Computed values

Be2 Hf1 (space group P6/mmm, #191) by r²SCAN => crystallographic density Dx 8.33 g/cc, E_hull (compound itself excluded from the hull) 3 meV/atom, E_coh 4.85 eV atom⁻¹, total DOS at the Fermi energy 0.49 per eV per atom [measured: density 8.322 g/cm³ (X-ray density)]
Cr2 O7 Sr3 (space group I4/mmm, #139) by r2SCAN+U => crystallographic density Dx 5.41 g/cc, E_hull (compound itself excluded from the hull) 6 meV/atom
Ag1 F6 U1 (space group P4_2/mcm, #132) by r2SCAN+U => crystallographic density Dx 5.98 g/cc, E_hull (compound itself excluded from the hull) -55 meV/atom
La1 Mg4 Tl2 (space group P4_2/mnm, #136) by r²SCAN => crystallographic density Dx 6.01 g/cc, E_hull (compound itself excluded from the hull) 7 meV/atom, E_coh 2.38 eV atom⁻¹, total DOS at the Fermi energy 0.52 per eV per atom
O6 Ti1 Zr2 (space group Pbcn, #60) by r²SCAN => crystallographic density Dx 5.51 g/cc, E_hull (compound itself excluded from the hull) 15 meV/atom, E_coh 7.25 eV atom⁻¹
Pd2 W1 (space group Immm, #71) by GGA-PBEsol => crystallographic density Dx 15.04 g/cc, E_hull (compound itself excluded from the hull) -10 meV/atom, total DOS at the Fermi energy 0.58 per eV per atom
Ag2GaTe3 (space group Cc) by r2SCAN+rVV10 => crystallographic density Dx 6.13 g/cc, E_hull (compound itself excluded from the hull) 52 meV/atom, E_coh 2.98 eV atom⁻¹, total DOS at the Fermi energy 0.49 per eV per atom
S4 Ta1 Tl3 (space group I-43m, #217) by r²SCAN => crystallographic density Dx 6.59 g/cc, E_hull (compound itself excluded from the hull) -53 meV/atom, E_coh 4.07 eV atom⁻¹
Al1 Co4 Fe1 (space group C2/m, #12) by r2SCAN+rVV10 => crystallographic density Dx 7.81 g/cc, E_hull (compound itself excluded from the hull) 62 meV/atom, E_coh 4.96 eV atom⁻¹, total DOS at the Fermi energy 0.73 per eV per atom
Ga3 Y2 (space group Cmcm, #63) by r²SCAN => crystallographic density Dx 5.81 g/cc, E_hull (compound itself excluded from the hull) 0 meV/atom, E_coh 4.13 eV atom⁻¹, total DOS at the Fermi energy 0.41 per eV per atom
LiAg6F12 (space group P-1) by r²SCAN => crystallographic density Dx 5.54 g/cc, E_hull (compound itself excluded from the hull) 47 meV/atom, E_coh 3.00 eV atom⁻¹
Ir3 Se8 (space group R-3, #148) by r²SCAN => crystallographic density Dx 9.21 g/cc, E_hull (compound itself excluded from the hull) -14 meV/atom, E_coh 4.14 eV atom⁻¹, total DOS at the Fermi energy 0.38 per eV per atom
orthorhombic magnesium silicon nitride (space group Pna2_1, #33) by r2SCAN+rVV10 => crystallographic density Dx 3.17 g/cc, E_hull (compound itself excluded from the hull) -216 meV/atom, E_coh 5.48 eV atom⁻¹ [measured: density 3.12 g/cm³ (X-ray density, X-ray powder diffraction)]
Ag1 Hf2 (space group I4/mmm, #139) by r²SCAN => crystallographic density Dx 12.58 g/cc, E_hull (compound itself excluded from the hull) -32 meV/atom, E_coh 5.30 eV atom⁻¹, total DOS at the Fermi energy 0.37 per eV per atom
Nb2 Sb1 Te3 Zn1 (space group Pm, #6) by r2SCAN+rVV10 => crystallographic density Dx 7.19 g/cc, E_hull (compound itself excluded from the hull) 110 meV/atom, E_coh 4.04 eV atom⁻¹, total DOS at the Fermi energy 0.33 per eV per atom
Cd1 Mg1 Se4 Zn2 (space group I-42m, #121) by r²SCAN => crystallographic density Dx 4.83 g/cc, E_hull (compound itself excluded from the hull) 17 meV/atom